Computed values

pyrite-type GeN2 (Pa-3), Ge-site Re, 1 of 8 replaced by DD-PBE0 -> calculated occupied-unoccupied gap 1.129 eV, net spin magnetization integrated over the cell 3 μ_B, maximum site-projected spin moment 1.685 μ_B
Ba2LaRuO6 (P-1), As substituting for O (site 3 of 3), 1 in 18 by EV93 (remark: not the ground state) -> net spin magnetization integrated over the cell 7.997 μ_B, maximum site-projected spin moment 1.893 μ_B
IrRh3 (Pmmm), (110)-oriented surface, film thickness 10.9 Å by SOGGA -> E_vac − EF 5.32 eV
PtPd3Te4Se4 (Cm) by r2SCAN+D3(BJ) -> mean nearest-neighbour (NN) distance of tellurium for a coordination number of 3 2.655 Å, mean nearest-neighbour (NN) distance of selenium for a coordination number of 3 2.587 Å
CaMg14Hf (P4/mmm), neutral Mg vacancy (site 4 of 5), 32-atom cell by r²SCAN -> mean outward NN displacement Δr around the defect -0.004 Å, max. displacement of host atoms 0.198 Å
Ni6SnTe2 (I4mm), (100)-oriented surface, film thickness 3.7 Å by r²SCAN -> E_vac − EF 4.52 eV
Sb3AsTe3 (C2/m), neutral antisite Sb on the As sublattice, 42-atom supercell, elemental reference states by r2SCAN+D3(BJ) (remark: doubtful: it includes the strain energy of another functional's geometry) -> defect formation enthalpy ΔHf -0.34 eV
TaPd (P4/nmm), Pd-site Lu, 1 of 16 replaced by PET-OMat-S (machine-learned potential) -> energy of substitution 1.63 eV
CaLaAsSe (R3m), (11-20)-oriented surface, film thickness 8.6 Å by r2SCAN+SOC (remark: doubtful: it includes the strain energy of another functional's geometry) -> surface energy per unit area 0.99 J/m2
Ni3Zn2O8 (C2/m) by PBEsol+DMFT -> maximum PM-phase persistent d-shell moment 0.030 μ_B, largest instantaneous d-shell magnetic moment 1.191 μ_B
Hf2ZrTiN4 (C2/m), (010) surface, 6.3 Å film by r²SCAN -> E_vac − EF 3.23 eV
MnBiSe2Br, (001) film, thickness: approx. 13 Å by HSE (remark: not the ground state) -> maximum site-projected spin moment 4.545 μ_B
Sc4AgCu2Zn (R-3m), Cu-site Pt, 1 of 8 replaced by r2SCAN+SOC -> density of states within about 0.4 eV of the Fermi energy 0.730 states/eV per atom
NbBSe (R-3m), sheet, 2 layers by vdW-DF-C09 -> density of states within about 0.2 eV of the Fermi energy 0.242 states/eV per atom
ScNb2B4 (Immm), (010)-oriented surface, film thickness 6.7 Å by r2SCAN+rVV10 -> surface energy per unit area 4.13 J/m2
Ba2FeTaO6 (P4/mmm), neutral O interstitial, 30-atom cell, from the pure elements by r²SCAN (remark: not the ground state) -> defect formation enthalpy ΔHf 1.75 eV
VCoAs (Pnma), (001) surface, 13.7 Å film by LDA -> magnetic moment per atom 0.05 Bohr magnetons per atom
MnFe2Ge3 (Cmmm), Ge-site In (site 2 of 2), 1 of 18 replaced by r²SCAN -> energy of substitution 0.36 eV
PtAuAl4 (P4/mmm), neutral Au vacancy, 24-atom supercell, elemental reference states by AM05 (remark: doubtful: it includes the strain energy of another functional's geometry) -> defect formation enthalpy ΔHf 2.80 eV
ordered Ge0.125Si0.875 (I-42m), neutral Si vacancy (site 2 of 3), 32 atoms/cell by GGA-PBEsol -> calculated occupied-unoccupied gap 0.000 eV
TiAu2Al (P4/mmm), (110)-oriented surface, film thickness 8.6 Å by GGA-PBEsol -> magnetic moment per atom 0.28 Bohr magnetons per atom
HfCoAl (P-62m), (10-10)-oriented surface, film thickness 17.7 Å by r²SCAN -> E_vac − EF 4.04 eV
MgCoF4 (Cmmm), in-plane biaxial strain of +1%, (001)-oriented, i.e. {001} in the tetragonal setting by HLE16 (remark: doubtful) -> calculated widest band gap in the vicinity of the Fermi level 3.856 eV
NiSi (Pmmn), Bi substituting for Si, 1 in 16 by r²SCAN -> energy of substitution 3.73 eV
VCr (Imma), (010)-oriented surface, film thickness 8.1 Å by MACE-MPA-0 (machine-learned potential) -> surface energy per unit area 2.72 J/m2
CaZn2GaSi, (100) film, approximately 8 Å thick, indexed in the ordered unit cell, with Ba on the outermost Ca sites by HSE -> calculated band gap 0.00 eV
NaGaAs (C2/m), (001)-oriented surface, film thickness 21.3 Å by HISS (remark: doubtful: it includes the strain energy of another functional's geometry) -> surface energy per unit area 0.23 J/m2
CaIrSn3 (I4mm), neutral Sn interstitial, 25-atom cell, from the pure elements by HSE (remark: doubtful: it includes the strain energy of another functional's geometry) -> defect formation enthalpy ΔHf 1.07 eV
Ta4NbC4 (I4/m), (001)-oriented surface, film thickness 6.7 Å by HISS+SOC -> calculated band gap 0.00 eV
La2Ir2Ni (Immm), (100)-oriented surface, film thickness 6.4 Å by r2SCAN+rVV10 -> surface energy per unit area 1.58 J/m2
AsP (P3m1), sheet, layer count 2 by HISS (remark: doubtful: this k-mesh is coarse for a metal) -> electron affinity (EA) 4.58 eV
Mo3N2 (R-3c) by HSE03 -> density of states within about 0.2 eV of the Fermi energy 0.484 states/eV per atom